* Zr-Ag-In compound ZrAg₂In₄ [P4/mmm]: hybrid DFT (HSE06) energy of formation -0.19 eV per atom
* MoGaOCl4 [C2]: DFT (r2SCAN) (remark: doubtful: it includes the strain energy of another functional's geometry) energy of formation -1.24 eV per atom